r²SCAN predicts that HfFeAl5 [P4/mmm] (-2.4% biaxial strain in the (110) plane) (remark: doubtful: the average over energy may be far from the value at the Fermi level itself, and can even change the other way) has an electronic density of states near the Fermi level (within about 0.2 eV) of 0.352 states/eV per atom.

rev-vdW-DF2 predicts that ε-TeI$_{4}$ has an average electron effective mass of 1.05 m_0.

PBEsol predicts that Sc2OsPd [P4/mmm] (on the lattice of Sc2OsNi) has a C33 of 301.6 GPa, a C44 of 77.56 GPa, a VRH Poisson's ratio of 0.316, a v$_{L}$ (polycrystal) of 5.432 km s⁻¹, a polycrystalline transverse sound velocity of 2.818 km s⁻¹ and an elastic Debye temperature θ$_{D}$ of 375.2 K.

LDA gives HgGeSe [Pmn2$_{1}$, no. 31] (+2.4% biaxial strain in the (001) plane) (remark: doubtful) a strain energy per atom of 6.815 meV per atom.

r²SCAN gives FeMnNi$_{3}$ [Imm2, no. 44] (remark: doubtful: it relaxed to a cell whose proportions differ from the given one's by over 8%) an electronic density of states near the Fermi level (within about 0.2 eV) of 0.529 states/eV per atom, a spin polarisation in the vicinity of the Fermi level of -42.52 % and a maximum local spin moment of 3.663 μ_B.

PBE0@PBE predicts that CdZnS$_{2}$ [P3m1, no. 156] (+2% biaxial strain in the (0001) plane) has a theoretical VBM–CBM gap of 3.16 eV.

PET-OMat-S (machine-learned potential) gives InAl$_{7}$As$_{7}$Sb [Cm, no. 8] (remark: without LO-TO splitting) a top zone-centre optical mode of 366 1/cm.

PBEsol gives La$_{2}$Ru$_{4}$GeSb$_{3}$ [P$\bar{4}$m2, no. 115] (on the lattice of La2Ni4GeSb3) (remark: doubtful) an electronic density of states near the Fermi level (within about 0.2 eV) of 0.644 states/eV per atom.

PBEsol gives In$_{3}$Al$_{2}$Sb$_{4}$As [Imm2, no. 44] a formation energy from the elements of -0.11 eV atom⁻¹.

MACE-MPA-0+D3(BJ) (machine-learned potential) gives As$_{4}$Te$_{3}$S$_{3}$ [Cm, no. 8] (+2.4% biaxial strain in the (001) plane, other dimensions held) a strain energy per atom of 6.138 meV per atom and a mean in-plane normal stress in the tension-positive convention of 1.512 GPa.

r²SCAN gives TlMnBr$_{3}$ [Pm$\bar{3}$m, no. 221] an average electron effective mass of 0.76 m_0.

PET-OMat-S (machine-learned potential) gives ZrIrCo [Imma, no. 74] (-0.5% biaxial strain in the (010) plane) a strain energy per atom of 0.858 meV per atom and a mean in-plane normal stress in the tension-positive convention of -1.850 GPa.

r2SCAN+rVV10 predicts that C6H6BrN [P21/m] (remark: doubtful) has a hole effective mass m$_{h}$* harmonically averaged over directions of 5.247 m_0.

MACE-MPA-0 (machine-learned potential) predicts that Sc$_{2}$PdGa$_{2}$ [Amm2, no. 38] has a G$_{VRH}$ of 40.06 GPa, an aggregate Young's modulus Y (VRH) of 103.4 GPa, a VRH Poisson's ratio of 0.291, a v$_{L}$ (polycrystal) of 4.701 km s⁻¹, a polycrystalline transverse sound velocity of 2.552 km s⁻¹ and an elastic Debye temperature θ$_{D}$ of 322.7 K.

PBEsol predicts that TiCuB [R3m, no. 160] has a formation energy from the elements of -0.46 eV atom⁻¹.

HSE06 gives SrAg2SnS4 [I222] (-2.4% uniaxial strain along [010]) a cell volume per atom of 24.1 Å³ per atom.

PBEsol predicts that Y$_{2}$Cr$_{2}$B$_{3}$ [C2/m, no. 12] (remark: without LO-TO splitting) has a top zone-centre optical mode of 771 1/cm.

r²SCAN predicts that PbSn4S2Te3 [I4/mmm] has a formation energy from the elements of -0.30 eV atom⁻¹.

r²SCAN predicts that BaRuPtO6 [P-31c] has a ρ$_{calc}$ of 6.460 g/cc, an average nearest-neighbour interatomic distance of 2.024 Å, a lattice parameter along the a axis of 5.278 Å and a lattice parameter c of 11.28 Å.

PBEsol predicts that orthorhombic Al1 O3 Ti1 [Pnma, orthorhombic] has a spectral reflectance at 589 nm of 12.06 %, an index of refraction at 589 nm of 2.039, an optical extinction coefficient at a wavelength of 589 nm of 0.197, an index of refraction at 193 nm of 2.426 and an optical extinction coefficient at a wavelength of 193 nm of 1.323.

PBEsol predicts that trirutile Ta$_{2}$VO$_{6}$ (+3% biaxial strain in the (001) plane, other dimensions held) (remark: not the ground state) has a spectral reflectance at 589 nm of 14.74 %, an index of refraction at 589 nm of 2.013, an optical extinction coefficient at a wavelength of 589 nm of 0.605, an index of refraction at 193 nm of 1.940 and an optical extinction coefficient at a wavelength of 193 nm of 1.422.

HSE06 gives Rh$_{3}$Tl$_{4}$ [R$\bar{3}$m, no. 166] (remark: doubtful: it includes the strain energy of another functional's geometry) a formation energy from the elements of -0.05 eV atom⁻¹.

PBEsol predicts that MgPt$_{5}$Sn [P4/mmm, no. 123] has a spectral reflectance at 589 nm of 63.05 %, an index of refraction at 589 nm of 3.374, an optical extinction coefficient at a wavelength of 589 nm of 4.171, an index of refraction at 193 nm of 1.451, an optical extinction coefficient at a wavelength of 193 nm of 1.673 and a lowest Γ-point phonon frequency excluding acoustic modes (imaginary reported as negative) of 67.17 1/cm.

PBEsol predicts that ScCuTe2 [R-3m] has a lowest Γ-point phonon frequency excluding acoustic modes (imaginary reported as negative) of 22.74 1/cm.